1. amorphous HfO2 surface with F at an areal density of 6.7 atoms/nm², Cl atom (bonded to B) of intact adsorbed BCl3, θ = 0.84 nm⁻²: PBEsol ΔSCF on r2SCAN+rVV10 geometries (remark: its lab check passed, but had no case like this; one small patch, and a learned potential made the glass; the surface is metastable, as it has a lower form) BE(Cl 2p3/2) relative to E_vac of the surface prior to adsorption (single-line experimental calibration) 204.55 eV
2. interstitial H near the SiO2/Si0.75Ge0.25(110) interface, with the Si0.75Ge0.25 strained to Si, amorphous SiO2 layer, 4.3 Å away from interface 1, bonded to 1 silicon atom(s) when the charge is +1 and 1 when it is -1: HSE06 (remark: one site in one model; its rebonding leaves an atom further out short of a bond; this method missed its lab check) effective correlation energy U_eff at charge state 0 -2.24 eV